amorphous Ga-Zn-O with Ga:Zn = 1:1, nearest metal to an H on metal at interstitial H (charge -1) / r2SCAN ΔSCF (remark: not checked against measurements; a learned potential made the glass; some sites aren't minima in HSE06; some sites include a lasting rearrangement of the glass; most sites probably have a lower form) / 1σ spread of the Zn 2p core-level binding-energy shift over 25 sites where that atom is Zn 0.30 eV